Task: estimate the PET-OMat-S (machine-learned potential) result for CoMn7B4 (Amm2).
Answer: E_f -0.40 eV/atom

Task: estimate the MS-PBEl result for Pd2GeS6 (C2/m) (remark: doubtful: it includes the strain energy of another functional's geometry).
Answer: E_f -0.18 eV/atom

Task: estimate the PET-MAD-S 1.6 (machine-learned potential) result for AsTlF6 (R-3).
Answer: E_f -1.99 eV/atom

Q: What does GGA-PBEsol give for YRu3Ni2 (P6/mmm)?
A: The E_f is -0.08 eV/atom.

Task: estimate the PET-MAD-S 1.6 (machine-learned potential) result for Ba5LiZn4 (P4/mmm).
Answer: E_f -0.16 eV/atom

Q: What does PET-OMat-S (machine-learned potential) give for Ti2VSi2 (P4/mbm)?
A: The E_f is -0.71 eV/atom.

Q: What does r²SCAN give for C4F6 (R-3m) (remark: doubtful: it includes the strain energy of another functional's geometry)?
A: The E_f is -1.15 eV/atom.

Q: What does GGA-PBEsol give for YPd2Sn2 (I4/mmm)?
A: The E_f is -0.70 eV/atom.

Q: What does HSE give for CrTa4ZrB6 (P2/m)?
A: The E_f is -0.46 eV/atom.

Task: estimate the PET-OMAD-S+D3(BJ) (machine-learned potential) result for Li2SnTe3 (Imm2).
Answer: E_f -0.49 eV/atom

Q: What does MACE-MPA-0 (machine-learned potential) give for RbNaAuBr4 (Pmmm)?
A: The E_f is -1.15 eV/atom.

Task: estimate the r²SCAN result for Hf4Fe3Pt (Pmmm) (ferromagnetic).
Answer: E_f -0.41 eV/atom

Task: estimate the MS-PBEl result for BaPdSn2 (Cmcm) (remark: doubtful: it includes the strain energy of another functional's geometry).
Answer: E_f -0.77 eV/atom

Task: estimate the GGA-PBEsol result for Mn2CoGa3 (P4/mmm).
Answer: E_f -0.21 eV/atom

Q: What does PBEsol+D3(BJ) give for C32H26N2O4 (P-1)?
A: The E_f is -0.15 eV/atom.

Q: What does r2SCAN+rVV10 give for Co8Pt (I4/mmm)?
A: The E_f is -0.04 eV/atom.

Q: What does r2SCAN+rVV10 give for CaPbSn2O6 (Pmm2) (remark: doubtful: it includes the strain energy of another functional's geometry)?
A: The E_f is -2.06 eV/atom.

Q: What does GGA-PBEsol give for Cd3Hg3S2Se4 (P3m1)?
A: The E_f is -0.37 eV/atom.

Q: What does MACE-MPA-0+D3(BJ) (machine-learned potential) give for CaSnBi2O8 (Imm2)?
A: The E_f is -1.61 eV/atom.

Q: What does SevenNet-0 (machine-learned potential) give for Y3Co7Ir2 (R-3m)?
A: The E_f is -0.25 eV/atom.

Q: What does r²SCAN give for Sr2Pt3CdSb4 (P-4m2)?
A: The E_f is -0.77 eV/atom.

Q: What does HSE give for PbVF6 (R-3m)?
A: The E_f is -2.86 eV/atom.

Task: estimate the SevenNet-0 (machine-learned potential) result for Ir3Ni2GeSi4 (Amm2).
Answer: E_f -0.46 eV/atom

Task: estimate the GGA-PBEsol result for Mn6Fe3Co2Ni (Cc).
Answer: E_f -0.03 eV/atom

Task: estimate the r2SCAN+D4 result for C20H13Br2As (P-1) (remark: doubtful: it includes the strain energy of another functional's geometry).
Answer: E_f 0.01 eV/atom

Task: estimate the r²SCAN result for Sr2PtO4 (Cmmm).
Answer: E_f -2.08 eV/atom

Q: What does MACE-MPA-0 (machine-learned potential) give for Pb3GeSe4 (I4/mmm)?
A: The E_f is -0.45 eV/atom.

Task: estimate the vdW-DF result for KSnH (P21/m).
Answer: E_f -0.31 eV/atom

Task: estimate the MACE-MPA-0 (machine-learned potential) result for MgGeS3 (C2/c).
Answer: E_f -0.71 eV/atom

Task: estimate the HSE result for MgPd5Al2 (I4/mmm).
Answer: E_f -0.96 eV/atom

Q: What does GGA-PBEsol give for Y2Ru2Ga3 (C2/m)?
A: The E_f is -0.58 eV/atom.

Task: estimate the GGA-PBEsol result for MgZn5SiO8 (Immm).
Answer: E_f -1.87 eV/atom